Computed values

Pt5AgP (P4/mmm, #123)
functional: DFT (PBEsol)
formation energy: -0.21 eV/atom

MgSbO2F (P21/m)
functional: MS-PBEl
remark: doubtful: it includes the strain energy of another functional's geometry
formation energy: -2.15 eV/atom

Cs2MgPbSe3S (Cm)
functional: HSE06 hybrid DFT
formation energy: -0.97 eV/atom

Fe2AsPTe2 (P-1, #2)
functional: DFT (PBEsol)
formation energy: -0.41 eV/atom

C2SiGe3 (Imm2, #44)
functional: r2SCAN meta-GGA
formation energy: 0.81 eV/atom

Ga4BNP4 (Cm, #8)
functional: DFT (PBEsol)
formation energy: -0.29 eV/atom

Sb2Se3 (R-3c)
functional: HSE06 hybrid DFT
formation energy: -0.18 eV/atom
lab value: Sb2Se3 (orthorhombic, Pnma): formation enthalpy = -127 kJ/mol, or -0.263 eV/atom

Ba3Au2Cd2As4 (P-3m1, #164)
functional: MACE-MPA-0 (machine-learned potential)
formation energy: -0.80 eV/atom

KBaSb (P4/nmm)
functional: DFT (PBEsol)
formation energy: -0.69 eV/atom

Ag3Zn (I4/mmm, #139)
functional: PET-OMAD-S (machine-learned potential)
formation energy: -0.04 eV/atom

Al7P4As3 (R3, #146)
functional: r2SCAN meta-GGA
formation energy: -0.70 eV/atom

AgCdGaSe3 (Cm)
functional: r2SCAN+D3(BJ)-ATM
formation energy: -0.57 eV/atom

SnTe3 (P4/mmm, #123)
functional: RPA@r2SCAN
formation energy: -0.05 eV/atom

KVF2Cl2 (P4/mmm, #123)
functional: r2SCAN meta-GGA
formation energy: -2.57 eV/atom

Pd2Au2Zn (I4/mmm)
functional: PET-OMAD-S (machine-learned potential)
formation energy: -0.31 eV/atom

Zr2AuGa (P4/mmm, #123)
functional: vdW-DF3-opt2
remark: doubtful: it includes the strain energy of another functional's geometry
formation energy: -0.57 eV/atom

In2AlGaAs2Sb2 (Pm, #6)
functional: DFT-LDA
formation energy: -0.19 eV/atom

La3SbBi2 (P-3m1, #164)
functional: r2SCAN meta-GGA
formation energy: -1.39 eV/atom

Ag2SiSe3 (P21/c)
functional: SevenNet-0 (machine-learned potential)
formation energy: -0.29 eV/atom

LuGaTe3 (Cmc21, #36)
functional: rVV10
formation energy: -0.75 eV/atom

Mg2Cd3S2Se3 (R3m)
functional: rVV10
remark: doubtful: it includes the strain energy of another functional's geometry
formation energy: -0.92 eV/atom

Fe2CoGa (F-43m)
functional: MS2
remark: doubtful: it includes the strain energy of another functional's geometry
formation energy: -0.20 eV/atom

Ca2AlSi (Amm2, #38)
functional: r2SCAN meta-GGA
formation energy: -0.47 eV/atom

CaInSe2 (P4/mmm)
functional: PET-OMAD-S (machine-learned potential)
formation energy: -1.23 eV/atom